First-principles data

Pt$_2$RhIrO$_8$ (space group Immm) / PW91 / magnetic moment: 0.02 μB/atom
CeB$_2$C$_2$ (space group P4/mbm) / DFT-PBE / magnetic moment: 0.13 μB/atom
CoRuGeSi(100) slab (space group P2$_1$), slab thickness = 9.3 Å / DFT-PBEsol / magnetic moment: 0.00 μB/atom
FeLiRb$_2$F$_6$ (space group P-3m1) / DFT-PBE / magnetic moment: 0.50 μB/atom
CoO, slab cut parallel to the (001) plane, thickness: approx. 12 Å / DFT-PBEsol (remark: not the ground state) / magnetic moment: 1.49 μB/atom
Sn$_2$VSc (space group Pmn2$_1$) / DFT-r2SCAN / magnetic moment: 0.41 μB/atom
Cu2Sb-type MnAlGe (space group P4/nmm), (100) surface, 3.8 Å film / DFT (LDA) / magnetic moment: 1.05 μB/atom
NiPt$_2$Co (space group Pmmm) / DFT-PBEsol / magnetic moment: 0.84 μB/atom
NiO$_8$ICl (space group R3), 2D sheet, 2-layer / r2SCAN+rVV10 / magnetic moment: 0.18 μB/atom
VSe$_2$ (space group P-3m1), 2D sheet, 2-layer / vdW-DF-cx (remark: not the ground state) / magnetic moment: 0.16 μB/atom
Mo3FeCo2B3 (space group Amm2) / DFT-PBEsol / magnetic moment: 0.21 μB/atom
NiAs-type CrTe (space group P63/mmc), (11-20) surface, 10.1 Å film / DFT-PBEsol / magnetic moment: 1.72 μB/atom
NiPt, (110) film, about 8 Å thick ({100} on the underlying cubic axes), with Cu for the outermost Pt / DFT-PBE / magnetic moment: 0.39 μB/atom
Fe$_3$Mn$_3$SbP$_2$ (space group P-6) / DFT-PBEsol / magnetic moment: 1.36 μB/atom
bcc Fe (space group Im-3m), (001) surface, 17.0 Å film / DFT-PBE / magnetic moment: 2.39 μB/atom
PdPt2Ni (space group Pmmm) / DFT-PBEsol / magnetic moment: 0.43 μB/atom
RuCo4 (space group C2/m), (001) surface, 15.8 Å film / DFT-r2SCAN / magnetic moment: 1.64 μB/atom
Ir$_2$Co(001) slab (space group C2/c), slab thickness = 6.5 Å / DFT-PBEsol (remark: doubtful) / magnetic moment: 0.55 μB/atom
SnMn$_3$(0001) slab (space group P6$_3$/mmc), slab thickness = 6.5 Å / DFT-PBE (remark: doubtful) / magnetic moment: 1.61 μB/atom
SnCuNiCo(010) slab (space group P2$_1$/m), slab thickness = 8.6 Å / DFT-PBE / magnetic moment: 0.40 μB/atom
fct PtCo(110) slab, slab thickness = 5.6 Å / DFT-PBE / magnetic moment: 1.24 μB/atom
ZnMnO$_2$ (space group P-6m2) / WC (remark: not the ground state) / magnetic moment: 1.23 μB/atom
FeCoTe2 (space group Imm2), (100) slab, thickness t = 9.8 Å / RPBE (remark: doubtful) / magnetic moment: 0.40 μB/atom
Pa$_4$S$_7$O (space group P-43m) / DFT (LDA) / magnetic moment: 0.25 μB/atom